Relaxed structures from a DFT study of Au on Pt's site at the 1/2⟨110⟩ 60° dislocation in Pt (Fm-3m)

They can include metastable forms and reference structures, such as a clean host or a free molecule. Learned potentials proposed many of the starting structures, and made any amorphous part.

The defect in the dipole's cell (AuPt629), relaxed in PBEsol with the first 423 atoms held:
630
Lattice="42.2779 0 -0.6929 1.1936 27.1104 0.6847 0 0 8.3149" pbc="T T T"
Pt 19.886 1.14 -0.294
Pt 26.504 3.087 -0.287
Pt 40.86 10.074 -0.264
Pt 42.398 12.442 -0.335
Pt 14.929 1.365 -0.198
Pt 28.166 5.28 -0.194
Pt 23.306 5.441 -0.23
Pt 25.012 7.633 -0.173
Pt 39.349 7.726 -0.17
Pt 31.406 2.979 -0.138
Pt 41.211 3.319 -0.053
Pt 33.006 5.25 -0.098
Pt 37.839 5.403 -0.083
Pt 29.799 7.508 -0.136
Pt 34.577 7.553 -0.115
Pt 39.685 1.034 0.012
Pt 36.293 3.096 -0.031
Pt 6.497 8.136 0.16
Pt 19.104 19.406 0.208
Pt 3.283 10.302 0.276
Pt 1.832 7.935 0.397
Pt 19.376 26.111 0.375
Pt 3.902 3.552 0.641
Pt 0.425 5.613 0.55
Pt 2.385 1.282 0.67
Pt 5.384 5.79 0.67
Pt 7.409 1.505 0.841
Pt 42.799 23.824 0.782
Pt 22.359 1.022 1.047
Pt 17.409 1.259 1.143
Pt 24.053 3.176 1.091
Pt 40.049 12.33 1.115
Pt 41.607 14.702 1.062
Pt 12.444 1.446 1.191
Pt 28.954 3.017 1.151
Pt 19.124 3.394 1.151
Pt 9.064 3.68 1.159
Pt 30.59 5.237 1.244
Pt 25.738 5.352 1.16
Pt 20.866 5.542 1.173
Pt 15.929 5.752 1.247
Pt 27.405 7.556 1.227
Pt 22.625 7.728 1.214
Pt 41.734 7.829 1.162
Pt 38.498 9.97 1.181
Pt 33.849 3.011 1.324
Pt 14.135 3.605 1.255
Pt 35.419 5.313 1.308
Pt 40.266 5.507 1.277
Pt 10.762 5.854 1.346
Pt 32.19 7.507 1.269
Pt 36.963 7.631 1.253
Pt 17.899 7.949 1.26
Pt 13.284 8.148 1.343
Pt 19.616 10.17 1.302
Pt 37.2 0.908 1.405
Pt 42.171 1.156 1.377
Pt 38.747 3.204 1.353
Pt 8.763 8.133 1.436
Pt 14.958 10.408 1.369
Pt 21.236 12.392 1.36
Pt 16.558 12.638 1.411
Pt 2.049 26.11 1.411
Pt 7.009 26.345 1.436
Pt 10.299 10.499 1.458
Pt 11.866 12.784 1.473
Pt 18.149 14.861 1.467
Pt 13.451 15.044 1.499
Pt 8.742 15.061 1.545
Pt 19.773 17.083 1.526
Pt 15.062 17.283 1.539
Pt 10.327 17.362 1.539
Pt 7.154 19.589 1.536
Pt 3.893 21.74 1.505
Pt 8.726 21.892 1.52
Pt 5.439 24.047 1.453
Pt 5.625 10.413 1.583
Pt 7.17 12.741 1.56
Pt 4.032 14.919 1.631
Pt 5.595 17.263 1.58
Pt 2.381 19.417 1.591
Pt 16.719 19.502 1.596
Pt 11.931 19.631 1.558
Pt 13.566 21.857 1.617
Pt 10.327 24.161 1.561
Pt 4.186 8.041 1.68
Pt 0.937 10.184 1.742
Pt 2.468 12.557 1.679
Pt 0.869 17.07 1.684
Pt 18.426 21.693 1.653
Pt 20.14 23.853 1.695
Pt 15.229 24.049 1.711
Pt 21.849 25.993 1.715
Pt 11.971 26.372 1.709
Pt 16.908 26.219 1.792
Pt 2.878 5.714 1.933
Pt 1.406 3.435 2.005
Pt 4.893 1.414 2.082
Pt 41.839 25.987 2.124
Pt 6.46 3.672 2.175
Pt 42.273 19.314 2.337
Pt 42.398 12.442 2.437
Pt 19.886 1.14 2.478
Pt 9.943 1.492 2.474
Pt 26.504 3.087 2.484
Pt 21.594 3.28 2.498
Pt 23.306 5.441 2.541
Pt 40.859 10.074 2.507
Pt 14.929 1.365 2.573
Pt 31.406 2.979 2.634
Pt 16.637 3.508 2.587
Pt 28.166 5.28 2.577
Pt 18.411 5.65 2.59
Pt 8.079 5.824 2.644
Pt 29.799 7.508 2.636
Pt 25.012 7.633 2.599
Pt 39.349 7.726 2.602
Pt 20.252 7.835 2.617
Pt 36.293 3.096 2.741
Pt 41.211 3.319 2.719
Pt 11.615 3.668 2.662
Pt 33.006 5.25 2.674
Pt 37.839 5.403 2.688
Pt 13.394 5.828 2.683
Pt 34.577 7.553 2.657
Pt 15.576 8.061 2.684
Pt 21.955 10.049 2.667
Pt 17.285 10.295 2.717
Pt 39.685 1.034 2.783
Pt 11.017 8.177 2.773
Pt 12.629 10.482 2.798
Pt 18.898 12.518 2.77
Pt 14.214 12.732 2.826
Pt 2.986 23.939 2.84
Pt 4.534 26.236 2.789
Pt 6.497 8.136 2.932
Pt 7.97 10.47 2.898
Pt 9.519 12.784 2.899
Pt 15.803 14.967 2.87
Pt 11.096 15.078 2.904
Pt 17.423 17.193 2.923
Pt 7.96 17.331 2.938
Pt 12.695 17.344 2.923
Pt 4.767 19.512 2.939
Pt 9.541 19.634 2.925
Pt 1.466 21.637 2.916
Pt 6.312 21.83 2.886
Pt 11.142 21.902 2.95
Pt 7.883 24.131 2.87
Pt 9.486 26.403 2.935
Pt 3.283 10.302 3.048
Pt 4.817 12.664 3.001
Pt 6.387 15.004 2.968
Pt 3.231 17.173 3.01
Pt 19.104 19.406 2.98
Pt 14.325 19.58 2.967
Pt 15.994 21.783 3.035
Pt 12.779 24.121 3.044
Pt 1.679 14.814 3.077
Pt 17.681 23.958 3.103
Pt 19.376 26.111 3.147
Pt 1.832 7.935 3.169
Pt 14.443 26.308 3.173
Pt 0.425 5.613 3.322
Pt 2.385 1.282 3.441
Pt 3.902 3.552 3.412
Pt 5.385 5.79 3.442
Pt 7.409 1.505 3.613
Pt 42.799 23.824 3.553
Pt 22.359 1.022 3.818
Pt 41.607 14.702 3.833
Pt 17.409 1.259 3.915
Pt 28.954 3.017 3.923
Pt 24.053 3.176 3.863
Pt 19.124 3.394 3.923
Pt 9.064 3.68 3.931
Pt 25.738 5.352 3.931
Pt 20.866 5.543 3.944
Pt 41.734 7.829 3.933
Pt 40.049 12.33 3.886
Pt 12.444 1.446 3.963
Pt 14.135 3.605 4.027
Pt 30.59 5.237 4.016
Pt 40.266 5.507 4.048
Pt 15.929 5.752 4.018
Pt 32.19 7.507 4.04
Pt 27.405 7.556 3.998
Pt 36.963 7.631 4.025
Pt 22.625 7.728 3.986
Pt 17.9 7.949 4.032
Pt 38.498 9.97 3.953
Pt 42.171 1.156 4.149
Pt 33.849 3.011 4.096
Pt 38.747 3.204 4.125
Pt 35.419 5.313 4.079
Pt 10.763 5.854 4.118
Pt 13.284 8.148 4.114
Pt 19.616 10.17 4.074
Pt 14.958 10.408 4.14
Pt 21.236 12.392 4.132
Pt 37.2 0.908 4.177
Pt 8.763 8.133 4.208
Pt 10.299 10.499 4.23
Pt 16.558 12.638 4.183
Pt 11.866 12.784 4.245
Pt 18.149 14.861 4.239
Pt 5.439 24.047 4.225
Pt 2.049 26.11 4.182
Pt 7.009 26.345 4.208
Pt 7.17 12.741 4.331
Pt 13.451 15.044 4.271
Pt 8.742 15.061 4.316
Pt 19.773 17.083 4.298
Pt 15.062 17.283 4.311
Pt 10.327 17.362 4.311
Pt 7.153 19.589 4.308
Pt 11.931 19.631 4.33
Pt 3.893 21.74 4.277
Pt 8.726 21.892 4.292
Pt 10.327 24.161 4.332
Pt 5.625 10.413 4.355
Pt 2.468 12.557 4.45
Pt 4.032 14.919 4.403
Pt 5.595 17.263 4.352
Pt 2.381 19.417 4.362
Pt 16.719 19.502 4.367
Pt 18.426 21.693 4.425
Pt 13.566 21.857 4.389
Pt 4.186 8.041 4.452
Pt 0.937 10.184 4.514
Pt 0.869 17.07 4.456
Pt 20.14 23.853 4.467
Pt 15.229 24.049 4.482
Pt 21.849 25.992 4.487
Pt 11.971 26.372 4.48
Pt 16.908 26.219 4.564
Pt 2.878 5.714 4.705
Pt 1.406 3.435 4.777
Pt 4.894 1.414 4.854
Pt 6.46 3.672 4.947
Pt 41.839 25.987 4.895
Pt 42.273 19.314 5.109
Pt 19.886 1.14 5.25
Pt 9.943 1.492 5.246
Pt 42.398 12.442 5.208
Pt 14.929 1.365 5.345
Pt 26.504 3.087 5.256
Pt 21.594 3.28 5.27
Pt 28.166 5.28 5.349
Pt 23.306 5.441 5.313
Pt 40.859 10.074 5.279
Pt 31.406 2.979 5.406
Pt 16.638 3.508 5.359
Pt 11.615 3.668 5.433
Pt 33.006 5.25 5.445
Pt 18.412 5.65 5.362
Pt 8.079 5.824 5.416
Pt 29.799 7.508 5.408
Pt 25.012 7.633 5.37
Pt 34.577 7.553 5.428
Pt 39.349 7.726 5.373
Pt 20.252 7.835 5.389
Pt 21.955 10.049 5.439
Pt 36.293 3.096 5.513
Pt 41.211 3.319 5.491
Pt 37.839 5.403 5.46
Pt 13.394 5.828 5.455
Pt 15.576 8.061 5.456
Pt 11.017 8.177 5.545
Pt 17.285 10.295 5.489
Pt 18.898 12.518 5.542
Pt 39.685 1.034 5.555
Pt 12.629 10.482 5.569
Pt 14.214 12.732 5.597
Pt 15.803 14.967 5.641
Pt 2.986 23.939 5.612
Pt 7.883 24.131 5.642
Pt 4.534 26.236 5.56
Pt 6.497 8.136 5.703
Pt 7.97 10.47 5.67
Pt 9.519 12.784 5.67
Pt 6.387 15.004 5.739
Pt 11.096 15.078 5.675
Pt 17.423 17.193 5.695
Pt 7.96 17.331 5.71
Pt 12.695 17.344 5.695
Pt 4.767 19.512 5.711
Pt 9.541 19.634 5.697
Pt 14.325 19.58 5.739
Pt 1.465 21.637 5.688
Pt 6.312 21.83 5.658
Pt 11.142 21.902 5.722
Pt 9.486 26.403 5.706
Pt 3.283 10.302 5.819
Pt 4.817 12.664 5.772
Pt 1.679 14.814 5.848
Pt 3.231 17.173 5.782
Pt 19.104 19.406 5.751
Pt 15.994 21.783 5.807
Pt 12.779 24.121 5.815
Pt 1.832 7.935 5.94
Pt 17.68 23.958 5.875
Pt 19.376 26.111 5.919
Pt 14.443 26.308 5.944
Pt 0.425 5.613 6.093
Pt 2.385 1.282 6.213
Pt 3.902 3.552 6.184
Pt 5.385 5.79 6.213
Pt 42.799 23.824 6.325
Pt 7.409 1.505 6.384
Pt 22.359 1.022 6.59
Pt 24.053 3.176 6.634
Pt 41.607 14.702 6.605
Pt 17.409 1.259 6.687
Pt 12.444 1.446 6.735
Pt 28.954 3.017 6.695
Pt 19.124 3.394 6.695
Pt 9.064 3.68 6.702
Pt 25.738 5.352 6.703
Pt 20.866 5.543 6.716
Pt 41.734 7.829 6.705
Pt 38.498 9.97 6.725
Pt 40.049 12.33 6.658
Pt 14.135 3.605 6.798
Pt 30.59 5.237 6.788
Pt 40.266 5.507 6.82
Pt 15.929 5.752 6.79
Pt 32.19 7.507 6.812
Pt 27.405 7.556 6.77
Pt 36.963 7.631 6.797
Pt 22.625 7.728 6.758
Pt 17.9 7.949 6.803
Pt 19.616 10.17 6.846
Pt 37.2 0.908 6.948
Pt 42.171 1.156 6.921
Pt 33.849 3.011 6.867
Pt 38.747 3.204 6.897
Pt 35.419 5.313 6.851
Pt 10.762 5.854 6.889
Pt 13.284 8.148 6.886
Pt 14.958 10.408 6.912
Pt 21.236 12.392 6.904
Pt 8.763 8.133 6.98
Pt 10.299 10.499 7.002
Pt 16.558 12.638 6.954
Pt 11.866 12.784 7.017
Pt 18.149 14.861 7.011
Pt 13.451 15.044 7.042
Pt 3.893 21.74 7.048
Pt 5.439 24.047 6.996
Pt 2.049 26.11 6.954
Pt 7.009 26.345 6.979
Pt 5.625 10.413 7.126
Pt 7.17 12.741 7.103
Pt 8.742 15.061 7.088
Pt 19.773 17.083 7.07
Pt 5.595 17.263 7.123
Pt 15.062 17.283 7.083
Pt 10.327 17.362 7.083
Pt 2.381 19.417 7.134
Pt 16.719 19.502 7.139
Pt 7.153 19.589 7.08
Pt 11.931 19.631 7.101
Pt 8.726 21.892 7.063
Pt 10.327 24.161 7.104
Pt 4.186 8.041 7.224
Pt 2.468 12.557 7.222
Pt 4.032 14.919 7.174
Pt 0.869 17.07 7.227
Pt 18.426 21.693 7.196
Pt 13.566 21.857 7.16
Pt 20.14 23.853 7.239
Pt 0.937 10.184 7.286
Pt 15.229 24.049 7.254
Pt 21.849 25.992 7.259
Pt 16.908 26.219 7.336
Pt 11.971 26.372 7.252
Pt 1.406 3.435 7.549
Pt 2.878 5.714 7.477
Pt 4.893 1.414 7.625
Pt 6.46 3.672 7.718
Pt 41.839 25.987 7.667
Pt 42.273 19.314 7.88
Pt 9.943 1.492 8.018
Pt 21.594 3.28 8.042
Pt 16.637 3.508 8.131
Pt 18.411 5.65 8.134
Pt 11.615 3.668 8.205
Pt 8.079 5.824 8.187
Pt 13.393 5.828 8.227
Pt 20.252 7.835 8.16
Pt 15.576 8.061 8.227
Pt 21.955 10.049 8.211
Pt 11.017 8.177 8.317
Pt 17.285 10.295 8.261
Pt 12.629 10.482 8.341
Pt 18.898 12.518 8.314
Pt 4.533 26.236 8.332
Pt 7.97 10.47 8.442
Pt 14.214 12.732 8.369
Pt 9.519 12.784 8.442
Pt 15.803 14.967 8.413
Pt 11.096 15.078 8.447
Pt 6.312 21.83 8.429
Pt 2.986 23.939 8.384
Pt 7.883 24.131 8.414
Pt 4.817 12.664 8.544
Pt 6.387 15.004 8.511
Pt 17.423 17.193 8.467
Pt 7.96 17.331 8.482
Pt 12.695 17.344 8.467
Pt 4.767 19.512 8.483
Pt 9.541 19.634 8.468
Pt 14.325 19.58 8.511
Pt 1.465 21.637 8.46
Pt 11.142 21.902 8.493
Pt 9.485 26.403 8.478
Pt 1.679 14.814 8.62
Pt 3.231 17.173 8.554
Pt 15.994 21.783 8.578
Pt 17.68 23.958 8.647
Pt 12.779 24.121 8.587
Pt 14.443 26.308 8.716
Pt 24.825 0.914 -0.367
Pt 29.762 0.769 -0.28
Pt 39.259 14.587 -0.259
Pt 36.134 9.88 -0.16
Pt 37.696 12.225 -0.211
Pt 26.667 9.85 -0.117
Pt 31.403 9.778 -0.118
Pt 28.278 12.09 -0.077
Pt 32.986 12.08 -0.125
Pt 29.86 14.353 -0.051
Pt 34.555 14.403 -0.138
Pt 34.728 0.801 -0.012
Pt 23.577 12.27 -0.045
Pt 25.167 14.493 0.01
Pt 31.423 16.635 -0.032
Pt 32.964 19.005 -0.006
Pt 20.489 14.739 0.061
Pt 26.763 16.721 0.053
Pt 22.108 16.961 0.12
Pt 28.407 18.982 0.102
Pt 31.043 21.328 0.115
Pt 23.818 19.184 0.164
Pt 25.822 21.382 0.179
Pt 27.611 23.528 0.171
Pt 29.291 25.696 0.237
Pt 20.868 21.593 0.25
Pt 32.7 23.487 0.285
Pt 22.613 23.738 0.271
Pt 24.326 25.873 0.279
Pt 34.338 25.648 0.59
Pt 36.348 21.352 0.755
Pt 37.834 23.59 0.782
Pt 39.351 25.862 0.752
Pt 41.307 21.529 0.871
Pt 27.289 0.828 1.026
Pt 39.894 19.208 1.021
Pt 38.442 16.842 1.142
Pt 35.341 12.139 1.225
Pt 36.909 14.48 1.191
Pt 32.251 0.742 1.265
Pt 29.034 9.793 1.271
Pt 33.769 9.81 1.255
Pt 24.305 9.94 1.27
Pt 30.631 12.059 1.29
Pt 25.925 12.166 1.323
Pt 32.209 14.347 1.298
Pt 33.752 16.671 1.294
Pt 35.232 19.006 1.256
Pt 27.513 14.403 1.367
Pt 22.828 14.612 1.423
Pt 29.095 16.657 1.397
Pt 30.689 18.974 1.433
Pt 24.435 16.834 1.476
Pt 26.126 19.071 1.52
Pt 28.371 21.311 1.513
Pt 30.124 23.489 1.548
Pt 21.473 19.3 1.579
Pt 33.658 21.321 1.567
Pt 23.327 21.485 1.606
Pt 25.102 23.623 1.607
Pt 26.805 25.768 1.624
Pt 31.797 25.658 1.734
Pt 35.279 23.475 2.025
Pt 36.846 25.731 2.113
Pt 40.327 23.707 2.188
Pt 38.853 21.427 2.26
Pt 24.825 0.914 2.405
Pt 40.79 16.96 2.448
Pt 29.761 0.769 2.491
Pt 39.259 14.588 2.513
Pt 37.538 19.101 2.506
Pt 36.134 9.88 2.612
Pt 32.987 12.076 2.648
Pt 37.696 12.225 2.561
Pt 34.557 14.401 2.634
Pt 36.1 16.728 2.608
Pt 31.402 9.776 2.654
Pt 26.667 9.852 2.654
Pt 28.277 12.093 2.694
Pt 23.578 12.27 2.726
Pt 29.861 14.355 2.72
Pt 31.425 16.641 2.734
Pt 34.727 0.799 2.76
Pt 25.168 14.494 2.782
Pt 20.489 14.739 2.832
Pt 26.763 16.725 2.826
Pt 32.955 19.008 2.753
Pt 22.107 16.961 2.891
Pt 28.421 18.988 2.857
Pt 23.818 19.184 2.937
Pt 30.989 21.296 2.861
Pt 27.604 23.528 2.944
Pt 25.819 21.386 2.951
Pt 20.867 21.593 3.022
Pt 22.613 23.739 3.043
Pt 29.287 25.695 3.011
Pt 32.679 23.472 3.056
Pt 24.326 25.873 3.051
Pt 34.332 25.643 3.361
Pt 36.347 21.353 3.526
Pt 39.351 25.862 3.524
Pt 41.307 21.529 3.642
Pt 37.835 23.591 3.553
Pt 27.289 0.828 3.797
Pt 39.894 19.208 3.791
Pt 38.443 16.842 3.914
Pt 32.25 0.741 4.036
Pt 29.034 9.793 4.042
Pt 33.769 9.811 4.026
Pt 24.305 9.94 4.042
Pt 35.341 12.139 3.997
Pt 36.909 14.48 3.964
Pt 35.233 19.004 4.019
Pt 30.632 12.06 4.061
Pt 25.925 12.166 4.095
Pt 27.513 14.403 4.139
Pt 32.209 14.35 4.063
Pt 33.753 16.671 4.065
Pt 22.827 14.612 4.194
Pt 29.095 16.657 4.17
Pt 24.435 16.834 4.249
Pt 30.693 18.969 4.185
Pt 26.127 19.07 4.283
Pt 21.474 19.3 4.349
Pt 28.373 21.31 4.29
Pt 33.668 21.323 4.339
Pt 30.122 23.49 4.315
Pt 23.327 21.485 4.378
Pt 25.103 23.624 4.381
Pt 26.805 25.767 4.398
Pt 31.796 25.657 4.505
Pt 35.288 23.479 4.796
Pt 36.85 25.733 4.884
Pt 38.854 21.427 5.031
Pt 40.327 23.707 4.959
Pt 24.825 0.914 5.176
Pt 40.791 16.96 5.219
Pt 29.762 0.77 5.262
Pt 37.696 12.225 5.333
Pt 39.259 14.587 5.284
Pt 37.54 19.101 5.279
Pt 31.403 9.778 5.426
Pt 26.667 9.85 5.425
Pt 36.134 9.88 5.384
Pt 32.986 12.081 5.421
Pt 34.555 14.403 5.406
Pt 36.099 16.731 5.381
Pt 34.729 0.801 5.531
Pt 28.278 12.091 5.465
Pt 23.577 12.269 5.497
Pt 29.861 14.354 5.491
Pt 31.424 16.641 5.502
Pt 32.966 19.005 5.508
Pt 25.166 14.492 5.553
Pt 20.489 14.739 5.604
Pt 26.763 16.72 5.599
Pt 28.411 18.978 5.615
Pt 31.049 21.33 5.604
Pt 22.108 16.961 5.663
Pt 23.818 19.184 5.711
Pt 25.824 21.382 5.722
Pt 27.611 23.527 5.718
Pt 20.868 21.593 5.794
Pt 32.702 23.486 5.831
Pt 22.614 23.739 5.815
Pt 29.292 25.695 5.785
Pt 24.326 25.873 5.823
Pt 34.34 25.649 6.134
Pt 36.35 21.349 6.298
Pt 37.836 23.59 6.325
Pt 39.352 25.862 6.295
Pt 41.307 21.529 6.414
Pt 27.289 0.83 6.569
Pt 39.896 19.207 6.564
Pt 36.908 14.481 6.735
Pt 38.443 16.842 6.686
Pt 32.251 0.743 6.808
Pt 29.034 9.793 6.814
Pt 33.769 9.811 6.798
Pt 24.305 9.94 6.814
Pt 30.632 12.062 6.833
Pt 35.341 12.14 6.768
Pt 32.206 14.36 6.837
Pt 33.749 16.677 6.838
Pt 35.223 19.005 6.798
Pt 25.923 12.161 6.866
Pt 27.508 14.39 6.91
Pt 29.091 16.643 6.941
Pt 22.827 14.612 6.966
Pt 24.436 16.835 7.02
Au 30.685 19.004 6.967
Pt 26.138 19.071 7.058
Pt 21.472 19.3 7.121
Pt 28.387 21.305 7.058
Pt 33.665 21.318 7.11
Pt 23.33 21.486 7.149
Pt 30.135 23.475 7.087
Pt 25.106 23.623 7.151
Pt 26.806 25.768 7.168
Pt 31.797 25.658 7.276
Pt 35.288 23.476 7.567
Pt 40.328 23.707 7.731
Pt 36.85 25.732 7.656
Pt 38.855 21.427 7.803
Pt 40.791 16.96 7.991
Pt 37.54 19.102 8.047
Pt 36.099 16.731 8.151
